Computed values

transition state of the gas-phase ligand exchange Hf(N(CH3)2)4 + Si2H6 → HfH(N(CH3)2)3 + CH3N(CH3)SiH2SiH3, reaction path with spin multiplicity 1 / ωB97X-D3(BJ) / Hf-N distance (breaking bond): 2.24 Å / Hf-N Mayer bond order (breaking bond): 0.49 / Si-H distance (breaking bond): 1.58 Å / Si-H Mayer bond order (breaking bond): 0.63 / Hf-H distance (forming bond): 2.19 Å / Hf-H Mayer bond order (forming bond): 0.27